Relaxed structures from a DFT study of these cases:
- In on Si's site with added H near the interface of Si3N4 on Si(001)
- In on Si's site near the interface of Si3N4 on Si(001)

They can include metastable forms and reference structures, such as a clean host or a free molecule. Learned potentials proposed many of the starting structures, and made any amorphous part.

A periodic cell (H19InN72Si162, charge -1, net moment 1 μB), relaxed in HSE06:
254
Lattice="11.5491 0 0 0 11.5491 0 0.5542 0.4135 28.1478" pbc="T T T"
N 6.876 3.529 0.031
Si 6.566 8.941 0.03
N 11.42 5.006 0.102
N 6.564 10.628 0.12
H 0.108 5.977 0.256
N 4.053 3.938 0.463
N 4.167 0.222 0.572
Si 9.718 0.454 0.788
Si 9.936 4.552 0.98
Si 9.724 8.469 0.961
Si 2.499 3.461 1.138
Si 5.652 3.8 1.208
Si 2.561 11.519 1.234
Si 2.829 7.729 1.328
Si 5.654 11.411 1.406
Si 5.218 7.835 1.545
Si 9.974 2.37 2.204
Si 2.139 5.665 2.326
Si 9.784 6.396 2.361
Si 5.895 5.811 2.494
Si 9.639 10.212 2.465
Si 5.998 1.92 2.564
Si 2.182 9.644 2.57
Si 2.281 1.81 2.695
Si 5.721 9.682 2.921
Si 8.041 2.178 3.703
Si 0.203 6.07 3.677
Si 7.882 6.065 3.749
Si 0.114 9.904 3.74
Si 0.214 2.168 3.765
Si 3.976 5.785 3.87
Si 7.83 9.868 3.93
Si 4.157 1.946 4.045
Si 3.85 9.753 4.214
Si 0.195 4.129 5.085
Si 7.936 4.097 5.092
Si 0.189 7.948 5.103
Si 0.18 0.247 5.161
Si 7.896 0.293 5.195
Si 7.856 7.906 5.206
Si 4.056 3.946 5.287
Si 3.96 7.715 5.298
Si 4.014 0.142 5.482
Si 9.819 0.216 6.547
Si 2.07 4.056 6.543
Si 6.031 4.056 6.54
Si 9.838 4.088 6.482
Si 9.822 7.89 6.487
Si 2.031 7.872 6.587
Si 5.941 7.864 6.573
Si 2.018 0.229 6.664
Si 6.025 0.212 6.662
Si 9.821 2.178 7.871
Si 2.06 5.962 7.934
Si 5.98 5.961 7.933
Si 9.824 5.998 7.872
Si 2.074 9.796 7.945
Si 5.984 9.783 7.946
Si 9.817 9.804 7.865
Si 2.043 2.178 7.963
Si 5.989 2.172 7.957
Si 4.016 2.182 9.266
Si 7.93 2.182 9.279
Si 11.682 2.183 9.313
Si 4.018 5.989 9.257
Si 7.918 6.003 9.257
Si 11.7 5.987 9.287
Si 4.028 9.813 9.274
Si 7.926 9.781 9.268
Si 11.694 9.787 9.282
Si 7.92 0.203 10.55
Si 4.024 0.218 10.574
Si 11.703 0.196 10.573
Si 4.008 4.099 10.646
Si 7.921 4.122 10.642
Si 11.696 4.114 10.674
Si 4.025 7.887 10.663
Si 7.912 7.884 10.673
Si 11.708 7.882 10.684
Si 2.079 0.244 11.9
Si 5.989 0.261 11.865
Si 5.971 4.134 11.948
Si 9.806 11.698 11.946
Si 2.077 4.125 12.008
Si 2.094 7.919 12.044
Si 5.965 7.921 12.019
Si 9.806 4.084 12.064
Si 9.805 7.802 12.086
Si 2.053 2.153 13.242
Si 5.995 2.179 13.194
Si 9.813 2.077 13.268
Si 9.802 9.777 13.332
Si 2.088 9.92 13.311
Si 5.979 9.935 13.262
Si 5.958 5.998 13.412
Si 2.089 6.011 13.461
Si 9.812 5.917 13.579
Si 7.871 2.023 14.506
Si 11.725 2.035 14.569
Si 4.053 10.171 14.58
Si 4.041 6.246 14.741
Si 7.87 9.755 14.66
Si 11.717 9.789 14.69
In 4.041 2.445 14.774
Si 7.804 5.832 14.895
Si 11.79 5.914 14.966
Si 4.127 8.331 15.904
Si 7.846 11.726 15.922
Si 11.666 11.729 15.999
Si 7.83 3.714 16.09
Si 11.77 3.77 16.115
Si 7.782 7.859 16.11
Si 4.035 0.315 16.228
Si 11.852 7.973 16.216
H 4.021 5.16 16.907
Si 3.995 3.663 16.991
H 9.625 9.786 17.136
Si 9.704 0.672 17.27
Si 9.804 3.155 17.275
Si 9.751 8.292 17.286
Si 5.917 8.493 17.434
Si 2.363 8.652 17.384
Si 6.05 11.636 17.434
Si 1.995 11.736 17.423
Si 6.195 3.106 17.744
Si 1.801 3.205 17.834
N 6.139 10.059 18.197
N 2.086 10.193 18.274
N 1.546 1.547 18.532
N 6.383 1.453 18.532
N 2.776 7.398 18.538
H 6.335 6.56 18.689
N 5.645 7.305 18.681
N 9.815 3.964 18.893
H 11.6 7.156 18.889
H 6.896 10.002 18.887
N 6.688 4.283 18.992
N 1.333 4.467 18.999
Si 4.184 6.797 19.399
Si 9.919 11.118 19.397
N 4.036 5.067 19.497
Si 1.37 7.3 19.537
N 11.124 9.854 19.454
Si 9.823 8.675 19.607
Si 8.254 4.028 19.711
Si 11.33 4.199 19.791
Si 1.237 10.108 19.8
Si 0.734 1.298 20.091
N 8.74 10.026 20.106
Si 5.397 4.26 20.216
N 10.629 0.797 20.301
Si 6.462 1.644 20.267
Si 2.481 4.864 20.289
H 10.013 1.576 20.501
N 1.637 8.694 20.556
N 7.852 2.594 20.674
N 5.136 2.663 20.726
N 0.473 2.862 20.688
N 1.762 6.308 20.826
N 1.579 11.484 20.84
H 4.014 10.21 20.898
N 9.316 7.733 20.998
N 8.414 5.025 21.12
H 6.135 8.627 21.082
N 4.174 7.154 21.181
N 10.966 5.033 21.296
Si 2.594 7.697 21.53
N 6.016 0.533 21.552
H 6.542 5.749 21.625
Si 8.365 9.188 21.597
N 5.799 5.068 21.693
Si 9.617 6.127 21.703
N 3.098 4.345 21.835
N 6.64 9.194 21.759
N 4.005 10.376 21.904
Si 8.315 3.575 22.035
Si 11.256 3.458 22.071
Si 4.897 1.762 22.175
Si 4.297 5.678 22.207
Si 2.66 11.445 22.237
Si 5.717 10.545 22.314
N 3.181 1.545 22.377
N 9.794 2.762 22.428
H 11.61 8.7 22.452
H 11.029 11.569 22.811
Si 2.516 3.078 22.851
N 11.322 7.94 23.054
N 2.426 8.058 23.12
N 0.835 3.02 23.237
N 8.987 9.527 23.228
N 9.298 6.405 23.434
N 8.006 3.792 23.745
N 5.451 2.009 23.831
Si 9.832 8.072 23.827
N 2.106 10.821 23.816
N 10.901 11.521 23.82
N 8.234 0.928 23.88
Si 9.116 2.398 23.941
N 4.232 5.929 23.916
Si 1.12 7.408 23.938
N 6.069 10.795 24.022
N 1.377 5.769 24.105
Si 9.242 11.064 24.182
H 4.433 7.906 24.267
Si 2.674 9.232 24.318
N 3.094 3.503 24.389
Si 6.597 0.857 24.452
H 0.62 5.252 24.539
Si 8.409 5.314 24.496
Si 2.846 5.18 24.747
N 4.304 8.811 24.708
Si 0.811 11.528 24.775
Si 11.996 2.727 24.857
N 7.055 6.279 24.902
Si 5.504 5.624 25.018
N 10.291 2.498 25.105
Si 4.481 2.775 25.078
N 1.41 8.42 25.325
Si 5.567 9.75 25.302
N 1.308 1.469 25.542
N 10.108 8.39 25.551
N 5.244 4.126 25.794
N 11.962 4.071 25.911
N 8.818 10.82 25.858
N 9.139 4.886 26.027
N 11.902 10.704 26.146
N 6.586 0.99 26.193
N 3.94 1.708 26.318
Si 10.324 3.718 26.27
N 6.992 8.823 26.287
Si 11.67 9.03 26.256
Si 8.829 9.211 26.353
N 2.826 5.326 26.488
Si 6.777 7.058 26.45
N 4.768 10.555 26.543
N 5.201 6.505 26.566
Si 2.324 1.703 26.943
Si 5.053 0.613 27.005
H 4.04 10.025 26.999
Si 8.012 11.923 27.031
Si 4.451 5.051 27.068
Si 1.435 4.56 27.163
H 10.277 3.253 27.657
Si 8.598 5.082 27.688
N 7.796 6.576 27.701
Si 12.006 11.069 27.821
N 9.041 1.32 27.894
N 2.082 3.17 27.937
H 3.004 8.334 28.047
N 11.608 9.246 28.021
N 2.045 11.875 27.999
H 7.767 2.976 28.121
H 8.387 7.311 28.076
N 8.848 8.988 28.06

A periodic cell (H19InN72Si162, charge -2), relaxed in HSE06:
254
Lattice="11.5491 0 0 0 11.5491 0 0.5542 0.4135 28.1478" pbc="T T T"
N 6.875 3.533 0.028
Si 6.566 8.943 0.03
N 11.419 5.009 0.095
N 6.565 10.629 0.119
H 0.117 5.976 0.262
N 4.052 3.942 0.459
N 4.167 0.223 0.57
Si 9.718 0.457 0.786
Si 9.937 4.557 0.979
Si 9.723 8.47 0.96
Si 2.499 3.466 1.136
Si 5.65 3.806 1.206
Si 2.561 11.523 1.234
Si 2.829 7.737 1.328
Si 5.655 11.414 1.405
Si 5.218 7.84 1.545
Si 9.974 2.375 2.202
Si 2.141 5.673 2.327
Si 9.785 6.401 2.361
Si 5.895 5.816 2.495
Si 9.64 10.216 2.462
Si 5.997 1.927 2.561
Si 2.183 9.651 2.571
Si 2.283 1.817 2.693
Si 5.722 9.688 2.921
Si 8.039 2.19 3.698
Si 0.204 6.081 3.678
Si 7.882 6.073 3.749
Si 0.116 9.914 3.739
Si 0.216 2.18 3.761
Si 3.977 5.794 3.872
Si 7.832 9.878 3.929
Si 4.158 1.956 4.044
Si 3.851 9.762 4.215
Si 0.196 4.139 5.085
Si 7.937 4.107 5.092
Si 0.19 7.959 5.105
Si 0.183 0.261 5.156
Si 7.895 0.307 5.189
Si 7.857 7.916 5.207
Si 4.057 3.955 5.289
Si 3.962 7.725 5.3
Si 4.016 0.154 5.48
Si 9.82 0.238 6.536
Si 2.071 4.067 6.546
Si 6.033 4.067 6.542
Si 9.84 4.101 6.483
Si 9.823 7.905 6.489
Si 2.033 7.883 6.591
Si 5.943 7.874 6.576
Si 2.019 0.241 6.663
Si 6.027 0.224 6.66
Si 9.823 2.191 7.873
Si 2.062 5.972 7.94
Si 5.981 5.971 7.937
Si 9.826 6.012 7.873
Si 2.075 9.81 7.947
Si 5.986 9.797 7.946
Si 9.817 9.833 7.851
Si 2.045 2.189 7.965
Si 5.991 2.183 7.959
Si 4.018 2.196 9.269
Si 7.932 2.198 9.283
Si 11.684 2.199 9.316
Si 4.02 6.001 9.264
Si 7.922 6.019 9.258
Si 11.699 6.004 9.289
Si 4.03 9.824 9.277
Si 7.935 9.803 9.259
Si 11.687 9.808 9.272
Si 4.026 0.232 10.577
Si 7.919 0.219 10.554
Si 11.707 0.211 10.577
Si 7.918 4.137 10.648
Si 4.011 4.109 10.653
Si 11.702 4.13 10.678
Si 4.027 7.903 10.669
Si 7.915 7.91 10.661
Si 11.706 7.911 10.672
Si 2.082 0.262 11.91
Si 5.988 0.28 11.874
Si 9.808 11.707 11.949
Si 2.08 4.163 12.016
Si 5.972 4.171 11.96
Si 2.083 7.934 12.034
Si 5.979 7.934 12.013
Si 9.807 4.096 12.064
Si 9.805 7.81 12.077
Si 2.057 2.181 13.241
Si 5.993 2.206 13.196
Si 9.814 2.088 13.271
Si 9.803 9.78 13.329
Si 2.101 9.931 13.313
Si 5.968 9.946 13.264
Si 5.899 6.045 13.415
Si 2.148 6.058 13.457
Si 9.813 5.927 13.58
Si 7.869 2.027 14.509
Si 11.73 2.04 14.57
Si 4.053 10.175 14.612
Si 7.867 9.755 14.654
Si 11.722 9.786 14.684
In 4.041 2.492 14.782
Si 4.039 6.092 14.835
Si 7.778 5.838 14.866
Si 11.817 5.919 14.937
Si 4.119 8.277 15.84
Si 7.843 11.723 15.921
Si 11.669 11.724 15.992
Si 7.818 3.721 16.09
Si 11.784 3.778 16.116
Si 7.772 7.852 16.1
Si 4.033 0.34 16.233
Si 11.861 7.964 16.21
Si 3.997 3.6 17.039
H 4.024 5.083 17.04
H 9.626 9.779 17.144
Si 9.707 0.675 17.263
Si 9.805 3.162 17.263
Si 9.75 8.282 17.27
Si 5.885 8.478 17.402
Si 2.388 8.639 17.363
Si 6.044 11.619 17.436
Si 1.995 11.721 17.422
Si 6.197 3.069 17.756
Si 1.801 3.17 17.847
N 6.123 10.038 18.186
N 2.091 10.177 18.272
N 6.414 1.42 18.549
N 1.514 1.517 18.541
N 2.782 7.391 18.538
H 6.33 6.546 18.658
N 5.646 7.296 18.671
N 9.816 3.957 18.895
H 11.602 7.148 18.888
H 6.887 9.968 18.865
N 6.692 4.264 18.997
N 1.335 4.448 19.007
Si 4.189 6.788 19.391
Si 9.915 11.112 19.39
N 4.04 5.062 19.52
Si 1.376 7.294 19.529
N 11.123 9.848 19.454
Si 9.823 8.665 19.592
Si 8.257 4.018 19.713
Si 11.33 4.186 19.79
Si 1.238 10.097 19.791
Si 0.715 1.279 20.096
N 8.736 10.013 20.096
Si 5.402 4.246 20.215
N 10.611 0.774 20.328
Si 6.471 1.628 20.273
Si 2.481 4.855 20.288
H 9.996 1.557 20.516
N 1.635 8.686 20.557
N 5.141 2.649 20.729
N 7.855 2.586 20.686
N 0.46 2.844 20.692
N 1.764 6.302 20.823
N 1.573 11.47 20.845
H 4.011 10.189 20.902
N 9.32 7.727 20.997
N 8.414 5.019 21.122
H 6.136 8.623 21.078
N 4.179 7.149 21.182
N 10.968 5.026 21.298
Si 2.596 7.689 21.525
N 6.021 0.523 21.563
H 6.541 5.737 21.626
Si 8.367 9.181 21.586
N 5.801 5.052 21.699
Si 9.618 6.12 21.698
N 3.092 4.337 21.84
N 6.641 9.185 21.76
N 4.004 10.368 21.906
Si 8.312 3.573 22.039
Si 11.254 3.452 22.071
Si 4.897 1.753 22.175
Si 4.298 5.67 22.198
Si 2.657 11.437 22.231
Si 5.717 10.535 22.314
N 3.181 1.536 22.382
N 9.792 2.765 22.44
H 11.609 8.679 22.425
H 11.027 11.57 22.808
Si 2.514 3.069 22.851
N 11.323 7.939 23.053
N 2.427 8.053 23.117
N 0.833 3.014 23.24
N 8.986 9.525 23.224
N 9.298 6.402 23.432
N 5.449 2.004 23.833
N 8.001 3.79 23.752
Si 9.831 8.071 23.82
N 2.106 10.816 23.817
N 10.901 11.52 23.818
N 8.232 0.926 23.882
Si 9.112 2.397 23.946
N 4.231 5.924 23.912
Si 1.12 7.405 23.933
N 6.068 10.789 24.024
N 1.376 5.766 24.103
Si 9.242 11.061 24.177
H 4.432 7.903 24.266
Si 2.672 9.228 24.314
Si 6.595 0.852 24.45
N 3.092 3.498 24.39
H 0.617 5.248 24.533
Si 8.409 5.314 24.494
Si 2.846 5.176 24.74
N 4.302 8.806 24.71
Si 0.812 11.525 24.772
Si 11.992 2.722 24.857
N 7.055 6.278 24.901
Si 5.503 5.622 25.013
N 10.288 2.493 25.112
Si 4.48 2.772 25.076
N 1.409 8.415 25.324
Si 5.565 9.746 25.303
N 1.307 1.466 25.542
N 10.107 8.389 25.548
N 5.243 4.125 25.792
N 11.96 4.069 25.91
N 8.818 10.818 25.855
N 9.141 4.888 26.027
N 11.903 10.702 26.144
N 6.585 0.987 26.192
N 3.94 1.706 26.318
Si 10.323 3.718 26.272
N 6.99 8.822 26.286
Si 11.669 9.028 26.253
Si 6.776 7.057 26.448
Si 8.829 9.209 26.35
N 2.825 5.326 26.483
N 4.767 10.553 26.544
N 5.199 6.505 26.561
Si 2.323 1.703 26.941
Si 5.052 0.612 27.004
H 4.039 10.024 27.001
Si 8.013 11.922 27.028
Si 4.449 5.052 27.064
Si 1.435 4.56 27.159
H 10.277 3.258 27.661
Si 8.598 5.085 27.688
N 7.794 6.578 27.699
Si 12.006 11.07 27.819
N 9.041 1.321 27.889
N 2.083 3.172 27.933
H 3.007 8.342 28.046
N 11.607 9.246 28.019
N 2.046 11.876 27.998
H 7.764 2.979 28.119
H 8.383 7.314 28.075
N 8.847 8.988 28.057
